DFT (r2SCAN) predicts that solute Hf atoms in nickel disilicide (Fm-3m, cubic) (chemical-potential range limited by precipitation of the pure elements or by vacancies forming spontaneously, without other compounds as competing phases) (remark: this method missed its lab check; this route is in doubt) has an equilibrium activation energy for diffusion by the Ni vacancy mechanism, relative to its most stable site (Ni-rich limit) of 6.36 eV and an equilibrium activation energy Q for diffusion via Ni vacancies in the Si-rich limit, measured from its lowest-energy site of 5.52 eV.

PBEsol on r2SCAN geometries predicts that solute Fe atoms in trinickel silicide (Pm-3m, cubic) (chemical-potential range limited by precipitation of the pure elements or by vacancies forming spontaneously, without other compounds as competing phases) (remark: the same calculation in r2SCAN missed its lab check; this route is in doubt) has an equilibrium activation energy for diffusion by the Ni vacancy mechanism, relative to its most stable site (Ni-rich limit) of 3.29 eV and an equilibrium activation energy Q for diffusion via Ni vacancies in the Si-rich limit, measured from its lowest-energy site of 2.09 eV.

DFT (r2SCAN) predicts that solute K atoms in Ni<sub>2</sub>Al<sub>3</sub> (P-3m1, trigonal) (chemical-potential range limited by precipitation of the pure elements or by vacancies forming spontaneously, without other compounds as competing phases) (remark: this method missed its lab check; this route is in doubt) has an equilibrium activation energy for diffusion by the Ni vacancy mechanism, relative to its most stable site (Ni-rich limit) of 5.07 eV, an equilibrium activation energy Q for diffusion via Al vacancies in the Ni-rich limit, measured from its lowest-energy site of 2.19 eV, an equilibrium activation energy Q for diffusion via Ni vacancies in the Al-rich limit, measured from its lowest-energy site of 1.16 eV and an equilibrium activation energy for diffusion by the Al vacancy mechanism, relative to its most stable site (Al-rich limit) of 3.61 eV.